Computed values

At the PBEsol on HSE06 geometries level, a cobalt atom occupying a zirconium lattice site in baddeleyite (zirconia) (charge +1, spin 2, about C1 symmetry, nucleus: Zr with 7 O at 2.04 to 2.28 Å, 3.15 Å from the atom with the most spin) (remark: hardly checked against measurements for such a metal; a lower, rearranged state exists; the ground state is unsure; another electronic state than HSE06's; the isotropic part lacks core polarization) shows an axial ⁹¹Zr hyperfine coupling b (A∥ = a + 2b) of -0.87 MHz.